According to a mean-field microkinetic model on optB88-vdW//rev-vdW-DF2 (worse than guessing on published processes), the CoSi2 film grown by thermal ALD from successive Co2(CO)8, Si2Cl6 and H2 exposures, in that order, on Co/Si-terminated CoSi2(110) (doses: 10 Pa for 2 s then 100 Pa for 10 s then 100 Pa for 10 s, with 5 s purges) (remark: this model missed its lab check; growth from the precursor alone may be false; the model has no sink for the precursor's carbon, so any that stays limits growth; unlimited, CVD-like growth from an endless supply of gas, off the film's composition, with solid C favoured) has a net Co GPC at 200 °C of 0.67 atoms/nm², a net Si GPC at 200 °C of 0.00 atoms/nm², a net Co GPC at 300 °C of 21 atoms/nm², a net Si GPC at 300 °C of 0.00 atoms/nm², a net Co GPC at 400 °C of 240 atoms/nm² and a net Si GPC at 400 °C of 0.17 atoms/nm².